Calculated properties

compound & space group & system & theory & remark & result \\
\hline
Pb₃SSeTe & C2/m & - & GGA-PBEsol & doubtful: the gap is so narrow that the bands may be inverted & hole mass (harmonic mean over directions) 0.108 m_e \\
Pd₂GeO₆ & C2/m & two-dimensional structure, 1 layer & HLE16 & doubtful & hole mass (harmonic mean over directions) 4.903 m_e \\
ZnCaSO & Pmm2 & - & optB88-vdW+U & doubtful & hole mass (harmonic mean over directions) 0.681 m_e \\
SnSi5N8 & F-43m & - & r2SCAN meta-GGA & - & hole mass (harmonic mean over directions) 0.868 m_e; energy of mixing from Si3N4 and Sn3N4 in the Fd-3m structure 90.86 meV/atom \\
TlCaBr₃ & P2₁/m & two-dimensional structure, 2 layers & r²SCAN+rVV10 & - & hole mass (harmonic mean over directions) 2.390 m_e \\
H₃CdSI₃ & P1 & two-dimensional structure, 1 layer & r²SCAN+D3(BJ) & - & hole mass (harmonic mean over directions) 1.180 m_e \\
PbSn₅O₈ & P1̄ & - & mBJ & - & hole mass (harmonic mean over directions) 0.919 m_e \\
B₅P₂AsSb₂ & P1 & - & rSCAN & - & hole mass (harmonic mean over directions) 0.306 m_e \\
Ba₇Sb₄O & C2/m & - & r2SCAN meta-GGA & - & hole mass (harmonic mean over directions) 1.849 m_e \\
SnTeS4 & C2/m & sheet, 3 layers & rVV10 & - & hole mass (harmonic mean over directions) 0.593 m_e \\
SrAg2TeS & Cmcm & - & GGA-PBEsol & - & hole mass (harmonic mean over directions) 0.173 m_e; highest zone-centre vibration of the computed cell 254.7 cm⁻¹ \\
Ca2TeCl2 & P-3m1 & - & r2SCAN meta-GGA & doubtful & hole mass (harmonic mean over directions) 0.644 m_e \\
ordered Sr₀.₅Ca₀.₅SeS & Pnc2 & - & GLLB-SC & - & hole mass (harmonic mean over directions) 0.545 m_e \\
MgCd3SeSTe2 & Cm & - & GLLB-SC & - & hole mass (harmonic mean over directions) 0.318 m_e \\
ordered Ba₀.₅Sr₀.₅GeN₂ & I4̄ & - & HSE06 hybrid DFT & - & hole mass (harmonic mean over directions) 0.953 m_e \\
NbLiSO & C2/m & - & r2SCAN meta-GGA & doubtful: the cells may differ in a second way, such as a distortion that only some of them made, so their differences needn't come from the stated change & hole mass (harmonic mean over directions) 0.640 m_e \\